DFT results

| Formula | Symmetry | System | Method | Result |
|---|---|---|---|---|
| Ti4RuNi3 | P4/mmm | Co substituting for Ni (site 2 of 3), 1 in 12 | PBEsol | density of states within about 0.4 eV of the Fermi level 1.179 states/eV per atom; spin polarisation near the Fermi level 0.49 %; net spin moment of the cell 0.461 μB; largest spin moment on one atom 0.396 μB |
| NiAl3 | Pmmm | - | r²SCAN | density of states within about 0.4 eV of the Fermi level 0.358 states/eV per atom |
| Sc5Ru4Rh | P4/mmm | Nb on the Sc site (Nb_Sc) (site 2 of 3), 1 in 20 | PBEsol | density of states within about 0.4 eV of the Fermi level 0.716 states/eV per atom |
| xifengite (Fe5Si3) | - | Cu on the Si site (Cu_Si), 1 in 12 | HSE06 | density of states within about 0.4 eV of the Fermi level 0.237 states/eV per atom; spin polarisation near the Fermi level -31.61 %; net spin moment of the cell 47.83 μB; largest spin moment on one atom 3.137 μB |
| Y3AlN | Pm-3m | Sn on the Al site (Sn_Al), 1 in 8 | PBEsol | density of states within about 0.4 eV of the Fermi level 0.410 states/eV per atom |
| CuMn4GaSe8 | I-4m2 | neutral Mn vacancy (V_Mn), 28-atom cell | r²SCAN | density of states within about 0.4 eV of the Fermi level 0.384 states/eV per atom; spin polarisation near the Fermi level 84.46 %; net spin moment of the cell 24.99 μB; largest spin moment on one atom 4.103 μB |
| B2 PdAl | Pm-3m | - | AM05 | density of states within about 0.4 eV of the Fermi level 0.323 states/eV per atom |
| Cu6As2PS7 | Cc | middle pair | r2SCAN+SOC | density of states within about 0.4 eV of the Fermi level 0.325 states/eV per atom |
| Pt5Cu6 | P1 | neutral Cu-on-Pt antisite defect (Cu_Pt) (site 4 of 5), 33-atom cell | r²SCAN | density of states within about 0.4 eV of the Fermi level 0.615 states/eV per atom |
| Ir2Al8Ge | C2/m | - | r2SCAN+SOC | density of states within about 0.4 eV of the Fermi level 0.227 states/eV per atom |
| CaSc2In9 | P4/mmm | - | r²SCAN | density of states within about 0.4 eV of the Fermi level 0.446 states/eV per atom |
| Ca3Sc2HfAs6 | C2/m | neutral Sc vacancy (V_Sc), 36-atom cell | HSE06 | density of states within about 0.4 eV of the Fermi level 0.124 states/eV per atom |
| Sc6As2P3S | P-1 | Zr substituting for Sc (next to 1 As, 3 P and 2 S), 1 in 18 | HSEsol | density of states within about 0.4 eV of the Fermi level 0.190 states/eV per atom |
| Y2Pd6In | P-3m1 | - | PBEsol | density of states within about 0.4 eV of the Fermi level 0.381 states/eV per atom; shear modulus (Hill average) 21.70 GPa; Young's modulus (Hill average) 61.60 GPa; elastic constant C11 196.4 GPa; elastic constant C12 91.08 GPa; elastic constant C13 104.4 GPa |
| RbCuF3 | I4/mcm | - | WC | density of states within about 0.4 eV of the Fermi level 0.271 states/eV per atom |
| BaAu2Sn | P63/mmc | - | PBEsol | density of states within about 0.4 eV of the Fermi level 0.501 states/eV per atom |